{"formula": "W₂Nb₂Se₇Te", "sg": "Pm, no. 6", "xc": "HSE03", "computed energy band gap [eV]": 0.00}
{"formula": "Pt3Ni4Ge3Si", "sg": "P3m1", "case": "-0.8% biaxial strain in the (0001) plane", "xc": "r2SCAN", "computed energy band gap [eV]": 0.00}